Relaxed structures from a DFT study of randomly placed Cl atoms on Mo sites in Mo (Im-3m); 12.0 per 100 lattice sites

They can include metastable forms, forms that only their symmetry keeps from distorting, and reference structures, such as a clean host or a free molecule. Many lattices were held, and may come from another functional. Learned potentials proposed many of the starting structures, and made any amorphous part.

A periodic cell (24 Cl and 176 Mo atoms), relaxed in PBEsol with the lattice free:
200
Lattice="-3.1166 -6.2134 -12.4617 3.1167 -12.5283 6.2822 -14.0714 -1.5833 4.7001" pbc="T T T"
Mo -3.135 -6.219 -12.429
Mo -4.683 -7.802 -10.837
Mo -6.244 -9.397 -9.295
Mo -3.066 -9.38 -9.279
Mo -6.248 -6.264 -9.278
Mo -3.142 -6.256 -9.304
Mo -7.775 -10.923 -7.771
Mo -14.045 -7.758 -7.814
Mo -10.906 -7.766 -7.789
Mo -7.782 -7.788 -7.763
Mo -4.678 -7.809 -7.752
Mo -4.654 -4.689 -7.768
Cl -2.024 -14.041 -7.696
Mo -4.62 -10.86 -7.744
Mo -1.5 -10.934 -7.708
Mo -10.912 -10.789 -7.749
Mo -15.568 -9.411 -6.294
Mo -12.52 -9.24 -6.281
Mo -6.179 -15.572 -6.202
Mo -9.304 -12.67 -6.227
Mo -6.238 -12.52 -6.207
Mo -3.187 -12.498 -6.18
Cl -9.417 -9.82 -6.205
Mo -3.12 -9.4 -6.176
Mo -6.214 -9.35 -6.172
Mo -6.263 -6.25 -6.194
Mo -3.246 -6.275 -6.195
Mo -12.441 -6.213 -6.204
Mo -9.368 -6.211 -6.204
Mo -3.121 -15.638 -6.102
Cl -12.513 -12.524 -5.879
Mo -14.046 -13.999 -4.758
Mo -14.002 -11.012 -4.702
Mo -7.823 -10.928 -4.671
Mo -1.573 -10.888 -4.666
Mo -10.915 -7.832 -4.668
Mo -14.005 -7.744 -4.691
Mo -7.808 -4.656 -4.653
Mo -4.637 -4.693 -4.654
Mo -7.696 -17.2 -4.58
Mo -4.636 -17.213 -4.598
Mo -1.611 -17.233 -4.581
Mo -11.091 -14.057 -4.645
Mo -7.789 -14.111 -4.617
Mo -4.659 -14.064 -4.556
Mo -10.995 -10.957 -4.647
Mo -4.698 -10.94 -4.64
Mo -7.798 -7.828 -4.633
Mo -4.68 -7.814 -4.621
Mo -1.461 -4.652 -4.632
Mo -1.563 -14.112 -4.531
Mo -1.629 -7.894 -4.528
Cl -15.482 -9.44 -3.7
Cl -9.588 -15.341 -3.366
Mo -12.409 -9.369 -3.166
Mo -6.228 -15.662 -3.059
Mo 0.058 -15.748 -3.117
Mo -6.274 -12.518 -3.095
Mo -3.175 -12.482 -3.061
Mo -9.358 -12.41 -3.085
Mo -6.232 -9.372 -3.06
Mo -3.138 -9.425 -3.073
Mo -0.041 -9.355 -3.085
Mo -9.354 -9.344 -3.062
Mo -9.372 -6.297 -3.11
Mo -6.314 -6.252 -3.139
Mo -15.549 -6.203 -3.075
Mo -12.463 -6.24 -3.118
Mo -6.106 -3.145 -3.091
Mo -3.083 -3.11 -3.135
Mo -6.216 -18.768 -3.029
Mo -3.116 -15.663 -3.012
Mo -12.688 -15.521 -3.014
Mo -9.282 -18.71 -2.946
Mo -12.502 -12.473 -2.948
Cl 0.118 -12.546 -2.694
Cl -3.196 -6.251 -2.586
Mo -10.852 -14.12 -1.604
Mo -1.52 -14.141 -1.562
Mo -14.059 -10.931 -1.57
Mo -1.515 -10.908 -1.579
Mo -10.909 -7.814 -1.556
Mo -10.933 -4.662 -1.574
Mo -7.832 -4.642 -1.576
Mo -14.168 -17.239 -1.505
Mo -10.995 -17.171 -1.461
Mo -7.792 -17.185 -1.492
Mo -4.656 -17.197 -1.472
Mo -7.8 -14.079 -1.53
Mo -4.663 -14.075 -1.499
Mo -10.908 -10.952 -1.52
Mo -4.689 -10.958 -1.503
Mo -7.776 -10.938 -1.543
Cl -14.871 -7.95 -1.502
Mo -4.69 -7.858 -1.521
Mo -7.806 -7.803 -1.524
Mo -1.503 -7.815 -1.528
Mo -14.033 -4.66 -1.528
Mo -4.686 -4.665 -1.529
Mo -1.578 -4.703 -1.535
Cl -1.064 -1.452 -1.523
Cl -14.164 -14.186 -1.017
Cl -12.627 -18.557 -0.363
Mo 0.066 -6.255 -0.051
Mo -6.313 -6.237 -0.095
Mo -9.355 -15.668 0.044
Mo 0.032 -15.688 0.042
Mo -6.251 -15.616 0.009
Mo -9.347 -12.538 0.005
Mo -6.251 -12.515 0.021
Mo -3.198 -12.546 0.029
Mo -12.464 -12.443 -0.012
Mo -9.319 -9.414 -0.011
Mo -3.135 -9.446 0.033
Mo -0.045 -9.322 0.024
Cl -12.566 -8.679 0.004
Mo -9.364 -6.186 -0.004
Mo -12.477 -6.098 -0.012
Mo -6.265 -3.114 0.028
Mo -3.128 -3.081 -0.001
Mo -0.044 -3.126 0.022
Mo -3.076 -15.656 0.102
Mo -12.448 -15.542 0.082
Cl -0.512 -12.478 0.136
Mo -6.244 -9.366 0.069
Mo -9.393 -3.155 0.059
Cl -3.088 -6.202 0.393
Mo -10.893 -14.076 1.538
Mo -10.919 -11.022 1.513
Mo -1.556 -7.762 1.499
Mo -10.925 -7.717 1.469
Mo -10.939 -4.652 1.544
Mo -10.927 -17.206 1.614
Mo -7.802 -17.216 1.625
Mo -7.837 -14.074 1.592
Mo -4.72 -14.09 1.597
Mo -1.494 -14.09 1.615
Mo 1.532 -14.083 1.572
Mo -4.629 -10.957 1.637
Mo -7.808 -10.95 1.553
Mo -1.51 -10.891 1.617
Mo -7.855 -7.863 1.604
Mo -4.653 -7.763 1.642
Mo -14.094 -4.658 1.581
Mo -4.61 -4.713 1.594
Mo -1.565 -4.731 1.558
Mo -7.806 -4.63 1.572
Mo -4.663 -1.607 1.576
Mo -7.801 -1.527 1.564
Mo 1.499 -10.971 1.72
Mo -14.009 -7.77 1.68
Cl -6.31 -6.239 2.601
Cl -11.895 -9.295 2.957
Mo -12.498 -15.718 3.136
Mo -9.389 -15.657 3.127
Mo -12.519 -12.539 3.133
Mo -9.387 -12.536 3.121
Mo -6.374 -12.454 3.076
Mo -9.316 -9.454 3.096
Mo 0.023 -6.258 3.097
Mo -12.534 -6.171 3.13
Mo -6.25 -3.071 3.144
Mo -9.392 -3.037 3.105
Cl -5.886 -15.655 3.173
Mo 0.051 -12.593 3.248
Mo -6.263 -9.401 3.167
Mo -0.043 -9.405 3.185
Mo -3.135 -9.249 3.189
Mo -12.386 -3.184 3.158
Cl -3.368 -12.281 3.393
Mo -3.041 -6.299 3.364
Cl -9.077 -6.279 3.659
Mo -4.618 -14.034 4.637
Mo -10.966 -7.778 4.629
Mo -10.977 -14.181 4.657
Mo -7.868 -14.052 4.718
Mo -1.538 -14.088 4.742
Mo -1.59 -11.074 4.652
Mo -7.866 -10.948 4.68
Mo -4.682 -10.929 4.738
Mo -7.799 -7.943 4.739
Mo -4.812 -7.879 4.737
Mo -10.917 -4.699 4.663
Mo 1.467 -10.968 4.776
Cl -1.823 -7.866 4.763
Cl -11.424 -11.209 4.875
Mo -9.589 -12.445 6.088
Mo -9.485 -9.459 6.206
Mo -12.507 -9.388 6.249
Mo -12.6 -6.296 6.228
Mo -9.372 -15.59 6.29
Cl -6.286 -13.138 6.256
Mo -0.024 -12.567 6.336
Mo -3.063 -12.51 6.383
Cl -6.284 -10.15 6.413
Mo -10.951 -14.037 7.841
Mo -7.937 -13.936 7.854
Mo -8.018 -10.898 7.912
Mo -11.016 -10.918 7.982
Cl -9.295 -12.432 9.132

A periodic cell (24 Cl and 176 Mo atoms), relaxed in PBEsol with the lattice free:
200
Lattice="0.0393 -6.2587 -12.5343 -12.5074 -6.2569 3.1719 -6.2421 12.5343 -6.2561" pbc="T T T"
Cl -7.897 4.668 -16.935
Mo -6.238 6.246 -15.816
Mo -9.292 3.135 -15.727
Mo -6.38 3.151 -15.68
Mo -15.562 -0.047 -15.566
Mo -12.441 -0.036 -15.604
Mo -9.325 0.034 -15.623
Mo -6.21 0.128 -15.593
Mo -12.375 3.092 -15.609
Mo -14.017 -1.562 -14.052
Mo -7.801 -1.504 -14.1
Mo -4.629 -1.495 -14.104
Mo -10.901 1.541 -14.064
Mo -17.15 1.554 -14.069
Mo -14.02 1.559 -14.077
Mo -4.606 1.651 -14.117
Mo -10.807 4.609 -14.068
Mo -17.09 -1.61 -13.997
Mo -10.929 -1.584 -14.026
Mo -7.796 1.613 -14.041
Mo -4.653 4.7 -14.042
Mo -7.714 4.758 -13.884
Cl -6.023 6.135 -12.755
Mo -9.374 -3.072 -12.564
Mo -6.221 -3.112 -12.634
Mo -3.102 -3.129 -12.572
Mo -6.253 0.002 -12.556
Mo -3.111 0.004 -12.562
Mo -12.451 -6.205 -12.459
Mo -3.09 -6.226 -12.533
Mo -9.46 -6.119 -12.465
Mo -12.478 -3.135 -12.47
Mo -12.47 -0.002 -12.507
Mo -9.359 0.018 -12.525
Mo -15.589 0.076 -12.51
Mo -6.178 3.031 -12.477
Mo -15.619 3.118 -12.548
Mo -12.514 3.073 -12.539
Cl -9.24 3.474 -12.515
Mo -9.438 6.412 -12.515
Mo -6.265 9.399 -12.469
Cl -15.85 -2.972 -12.254
Cl -6.397 -6.285 -12.113
Mo -4.642 -1.553 -11.113
Mo -1.568 -1.644 -11.06
Mo -4.79 -7.756 -10.968
Mo -7.788 -4.721 -11
Mo -4.586 -4.681 -10.987
Mo -1.522 -4.664 -11.004
Mo -14.113 -1.571 -11.015
Mo -7.862 -1.6 -10.976
Mo -4.679 1.548 -10.987
Mo -14.061 4.608 -11.023
Mo -10.913 4.694 -11.024
Mo -4.735 4.735 -10.965
Mo -14.021 -7.794 -10.907
Mo -7.742 -7.778 -10.882
Mo -14.047 -4.671 -10.891
Mo -10.891 -4.658 -10.91
Mo -10.942 -1.555 -10.928
Mo -17.174 1.49 -10.87
Mo -14.069 1.549 -10.904
Mo -10.978 1.575 -10.891
Mo -7.808 1.579 -10.909
Mo -7.847 4.665 -10.94
Mo -7.818 7.833 -10.921
Mo -10.93 -7.79 -10.834
Cl -9.326 -9.387 -10.121
Cl -8.962 -3.289 -9.531
Mo -3.062 -3.274 -9.487
Mo -3.092 0.029 -9.48
Mo -6.244 0.133 -9.529
Mo -12.501 3.151 -9.451
Mo -12.476 6.182 -9.484
Mo -9.379 6.277 -9.512
Mo -3.043 -6.356 -9.431
Mo -12.471 -6.242 -9.38
Mo -12.443 -3.095 -9.382
Cl -6.171 -2.322 -9.389
Mo -12.492 0.016 -9.389
Mo -9.406 0.086 -9.398
Mo -15.636 3.072 -9.368
Mo -6.258 3.164 -9.376
Mo -3.155 3.151 -9.381
Mo -6.258 6.292 -9.353
Mo -6.271 9.391 -9.365
Mo -12.485 -9.39 -9.334
Mo -9.359 -6.289 -9.29
Mo -15.506 -0.018 -9.306
Mo -9.354 3.173 -9.273
Mo -6.188 -6.32 -9.202
Mo -15.595 -3.1 -9.238
Cl -13.926 -1.881 -7.921
Mo -8.032 -1.596 -7.9
Cl -13.812 4.94 -7.921
Mo -10.952 7.902 -7.882
Mo -7.774 -7.855 -7.825
Mo -10.922 -7.828 -7.806
Mo -1.565 -4.785 -7.834
Mo -10.874 -4.672 -7.803
Mo -7.942 -4.676 -7.76
Cl -5.359 -4.505 -7.807
Cl -3.808 -1.628 -7.831
Mo -10.895 -1.544 -7.788
Mo -17.177 1.56 -7.772
Mo -4.657 1.681 -7.842
Mo -17.218 4.641 -7.752
Mo -7.729 4.739 -7.807
Mo -4.662 4.729 -7.832
Mo -4.683 7.839 -7.822
Mo -10.944 1.477 -7.736
Mo -14.068 1.563 -7.741
Mo -7.8 1.582 -7.713
Mo -7.806 7.875 -7.729
Cl -11.048 4.049 -7.636
Cl -14.038 -4.76 -7.307
Cl -6.198 -0.168 -7.11
Cl -9.447 6.304 -7.053
Mo -12.491 -9.444 -6.259
Mo -6.225 -6.301 -6.282
Mo -12.445 -6.246 -6.291
Mo -9.394 -3.099 -6.267
Mo -6.195 3.184 -6.3
Mo -9.356 -6.269 -6.223
Mo -12.489 -3.134 -6.229
Mo -15.637 -0.013 -6.195
Mo -12.509 -0.022 -6.212
Mo -9.407 0.004 -6.208
Mo -15.692 3.082 -6.208
Mo -9.254 3.065 -6.217
Mo -3.126 3.148 -6.233
Mo -15.669 6.17 -6.155
Mo -6.183 6.288 -6.195
Mo -6.227 9.39 -6.223
Mo -9.348 9.518 -6.162
Mo -3.104 -3.196 -6.115
Mo -3.121 0.05 -6.144
Mo -12.618 3.047 -6.097
Mo -12.701 6.24 -6.141
Mo -6.31 -3.255 -6.004
Cl -10.839 5.383 -4.756
Cl -13.41 -7.858 -4.714
Mo -10.992 -1.544 -4.729
Cl -7.038 -1.394 -4.701
Mo -1.551 1.547 -4.674
Mo -4.642 1.581 -4.678
Mo -4.662 4.7 -4.663
Mo -7.801 7.763 -4.733
Mo -4.677 7.84 -4.69
Mo -10.905 7.916 -4.726
Mo -10.852 -7.896 -4.648
Mo -7.797 -4.868 -4.644
Mo -10.884 -4.72 -4.588
Mo -4.693 -4.651 -4.632
Mo -1.561 -1.57 -4.621
Mo -14.076 -1.546 -4.618
Mo -4.591 -1.541 -4.576
Mo -14.099 1.526 -4.629
Mo -10.991 1.544 -4.642
Mo -7.905 1.639 -4.614
Mo -14.121 4.598 -4.598
Mo -17.202 4.664 -4.604
Mo -7.722 4.712 -4.634
Mo -14.038 7.743 -4.629
Mo -14.023 -4.607 -4.533
Cl -9.266 -3.008 -3.826
Cl -6.306 3.203 -3.531
Mo -12.485 -6.25 -3.05
Mo -3.11 -3.09 -3.09
Mo -15.633 0.016 -3.06
Mo -12.519 -0.008 -3.055
Mo -3.098 0.022 -3.076
Mo -9.397 0.09 -3.06
Mo -15.617 3.09 -3.072
Mo -12.517 3.12 -3.057
Mo -3.081 3.124 -3.101
Mo -9.42 3.18 -3.102
Mo -3.111 6.246 -3.122
Mo -18.714 6.28 -3.104
Mo -9.334 -6.432 -3.022
Mo -12.54 -3.137 -3.039
Mo -6.154 0.149 -3.023
Cl -6.527 -3.1 -2.375
Mo -1.532 -1.558 -1.556
Mo -10.928 1.624 -1.579
Mo -7.851 1.649 -1.57
Mo -1.535 1.564 -1.562
Mo -7.862 -4.933 -1.456
Mo -10.928 -4.829 -1.496
Mo -14.14 -1.576 -1.52
Mo -4.649 -1.528 -1.525
Mo -14.028 1.567 -1.513
Mo -4.636 1.613 -1.547
Cl -11.305 -1.451 -1.418
Mo -7.642 -1.165 -1.238
Cl -9.193 -3.072 -0.913
Mo -12.48 -6.247 0.052
Mo -6.209 -3.223 0.121
Mo -12.537 -3.114 0.066
Mo -10.96 -4.768 1.625

A periodic cell (24 Cl and 176 Mo atoms), relaxed in PBEsol with the lattice free:
200
Lattice="0.0625 12.5647 6.2754 0.0046 6.2745 -12.5353 -15.6563 -0.0648 -0.0265" pbc="T T T"
Mo -3.108 6.279 -12.513
Mo -10.935 7.713 -10.999
Mo -4.526 7.784 -10.956
Cl -13.385 7.892 -10.866
Mo -1.464 7.852 -10.94
Cl -7.212 9.32 -9.608
Mo -6.181 6.155 -9.453
Mo -9.377 6.205 -9.434
Mo -0.004 6.232 -9.415
Mo -3.094 6.271 -9.438
Mo -15.625 9.321 -9.427
Mo -9.605 9.268 -9.401
Mo -12.536 9.446 -9.381
Mo -3.111 9.402 -9.378
Mo -6.036 12.505 -9.371
Mo -3.012 12.561 -9.357
Mo -12.53 6.201 -9.347
Cl -4.981 10.426 -8.226
Mo -7.818 4.63 -7.851
Mo -4.672 4.687 -7.874
Mo -4.66 7.754 -7.854
Mo -1.498 7.85 -7.866
Mo -10.924 11.007 -7.851
Mo -13.942 14.052 -7.926
Mo -10.989 14.051 -7.903
Mo -14.094 4.635 -7.843
Mo -10.944 4.742 -7.817
Mo -1.521 4.71 -7.829
Mo -7.713 7.723 -7.847
Mo -14.127 7.754 -7.804
Mo -14.009 10.849 -7.844
Mo -1.448 10.898 -7.797
Mo -4.813 14.07 -7.758
Cl -8.505 14.153 -7.756
Cl -10.743 8.039 -7.698
Mo -7.802 10.895 -7.662
Cl -1.677 13.55 -7.671
Cl -3.229 15.925 -7.015
Mo -9.391 3.109 -6.282
Mo -6.228 3.136 -6.27
Cl -0.041 3.513 -6.333
Mo -12.525 6.206 -6.256
Mo -6.249 6.233 -6.301
Mo -3.126 6.225 -6.332
Mo -9.386 6.277 -6.313
Mo -0.002 6.377 -6.254
Mo -15.599 9.333 -6.256
Mo -12.4 9.268 -6.306
Mo -9.347 9.374 -6.256
Cl -13.253 12.459 -6.32
Mo -12.328 15.612 -6.296
Mo -3.003 9.344 -6.205
Mo -6.149 9.369 -6.228
Mo -3.178 12.431 -6.154
Mo -9.334 12.485 -6.24
Mo -6.267 12.483 -6.227
Mo -0.031 12.567 -6.219
Mo -6.228 15.637 -6.228
Mo -9.289 15.71 -6.224
Mo -9.353 18.748 -6.235
Mo -6.217 18.679 -6.227
Mo -15.428 15.585 -6.021
Mo -14.049 4.66 -4.76
Mo -7.824 4.679 -4.773
Mo -14.013 17.286 -4.757
Mo -10.941 4.641 -4.728
Mo -1.476 4.619 -4.724
Mo -4.713 4.759 -4.675
Mo -14.082 7.796 -4.707
Mo -7.84 7.812 -4.74
Mo -4.811 7.766 -4.746
Mo -14.049 10.832 -4.677
Mo -10.943 10.818 -4.704
Mo -4.681 10.954 -4.713
Cl -11.084 13.31 -4.742
Mo -7.719 14.107 -4.66
Mo -4.648 14.064 -4.691
Mo -1.602 14.105 -4.69
Mo -10.902 17.177 -4.686
Mo -4.627 17.163 -4.683
Mo -1.47 17.271 -4.693
Mo -10.962 7.748 -4.649
Cl -2.304 7.701 -4.618
Mo -7.782 10.961 -4.647
Mo -1.467 10.989 -4.65
Mo -7.78 17.191 -4.637
Cl -13.941 14.311 -4.414
Mo -12.516 3.092 -3.166
Mo -9.414 3.069 -3.155
Mo -6.294 3.128 -3.207
Mo -3.124 3.094 -3.16
Mo -15.607 6.24 -3.153
Mo -12.523 6.211 -3.151
Mo -9.392 6.204 -3.179
Mo -6.3 6.241 -3.187
Mo -9.387 9.396 -3.171
Mo -3.038 9.547 -3.211
Mo -15.578 15.581 -3.221
Mo -15.627 3.089 -3.129
Mo -15.605 9.375 -3.125
Mo -12.498 9.351 -3.131
Mo -6.269 9.352 -3.141
Mo -6.185 12.505 -3.15
Mo -9.326 12.551 -3.107
Mo -3.061 12.592 -3.1
Mo 0.035 12.579 -3.108
Mo -6.192 15.65 -3.129
Mo -12.536 15.73 -3.068
Mo -9.347 15.683 -3.099
Mo -3.033 15.704 -3.138
Mo -12.551 12.497 -2.923
Cl -3.187 6.333 -2.225
Cl -10.958 14.252 -1.964
Mo -7.817 1.515 -1.746
Mo -7.814 4.665 -1.688
Mo -10.981 1.522 -1.622
Mo -14.079 1.551 -1.628
Mo -14.085 4.68 -1.592
Mo -10.952 4.666 -1.62
Mo -1.515 4.704 -1.586
Mo -14.03 7.786 -1.59
Mo -10.941 7.807 -1.606
Mo -7.858 7.795 -1.646
Mo -14.057 10.919 -1.576
Mo -7.809 10.965 -1.554
Mo -4.62 11.105 -1.588
Mo -7.741 14.071 -1.558
Mo -4.676 14.147 -1.636
Mo -1.521 14.156 -1.585
Mo -1.515 1.621 -1.548
Mo -4.726 4.645 -1.529
Mo -1.35 7.882 -1.492
Cl -4.623 8.615 -1.528
Mo -10.933 10.921 -1.543
Mo -1.529 11.024 -1.522
Mo -14.117 14.025 -1.42
Mo -4.755 1.79 -1.35
Mo -9.435 3.057 -0.096
Mo -9.43 6.231 -0.102
Mo -6.216 6.424 -0.136
Mo -6.199 12.528 -0.145
Mo -0.039 0.039 0.001
Mo -15.59 3.115 -0.019
Mo -2.953 3.106 0.019
Mo -12.469 3.167 -0.029
Mo -15.615 6.246 -0.004
Mo -12.503 6.234 -0.019
Mo -12.465 9.334 -0.007
Mo -6.311 9.342 -0.01
Mo -15.496 9.372 0.01
Mo -9.364 9.356 -0.013
Mo -12.477 12.467 0.038
Mo -9.351 12.494 0.007
Mo 0.052 12.541 0.037
Mo -3.079 12.685 0.013
Mo -12.388 15.621 -0.008
Mo -3.161 15.649 0.004
Cl -5.925 3.373 0.116
Mo -3.109 6.209 0.208
Cl -2.765 9.591 0.31
Cl -7.814 1.472 0.73
Mo -7.65 4.77 1.19
Mo -10.884 4.651 1.517
Mo -4.617 4.753 1.523
Mo -10.874 7.788 1.514
Mo -7.775 7.81 1.483
Mo -4.579 10.747 1.47
Mo -10.875 10.942 1.529
Mo -10.872 14.06 1.548
Mo -7.852 14.104 1.518
Mo -14.086 4.708 1.56
Mo -1.499 4.73 1.599
Mo -14.032 7.786 1.564
Mo -1.549 7.887 1.554
Mo -13.997 10.949 1.567
Mo -7.79 10.914 1.595
Mo -1.501 11.077 1.592
Mo -13.974 14.1 1.555
Mo -1.365 14.162 1.555
Cl -4.312 14.301 1.6
Mo -4.675 7.803 1.712
Cl -6.149 12.445 2.281
Cl -8.524 5.971 2.963
Mo -15.569 6.195 3.083
Mo -12.386 6.231 3.051
Mo -12.402 9.369 3.053
Mo -9.371 9.417 3.141
Mo -3.184 9.399 3.111
Mo -12.427 12.524 3.059
Mo -15.529 12.566 3.084
Mo -2.889 12.699 3.11
Mo -6.284 9.303 3.172
Mo -9.357 12.503 3.186
Cl -0.03 9.298 3.93
Mo -14.016 10.81 4.611
Cl -4.702 11.955 4.577
Mo -10.951 10.912 4.722
Mo -7.771 10.923 4.704
Mo -1.329 11.136 4.717
Cl -13.031 12.368 6.01
